{"formula": "one adsorbed Al atom at an A-type step (square microfacet) of Al(111) with an alternating Al–Bi step edge", "xc": "r2SCAN+rVV10", "remark": "this method missed its lab check on metal adatoms; the added element's arrangement is assumed; one such structure, met by chance", "adsorption energy from the free atom, once it has entered or rearranged the surface [eV]": -4.121}